First-principles data

| Compound | Space group | System | Theory | Remark | Result |
|---|---|---|---|---|---|
| Y8Ag2Ga | C2/m | (110) surface, 9.8 Å film | LDA | - | vacuum work function 2.35 eV |
| V6IrNi | Pm-3, no. 200 | Co atom occupying a Ni lattice site (Co_Ni), 1 out of 4 | optPBE-vdW | doubtful: it includes the strain energy of another functional's geometry | substitutional energy -0.16 eV |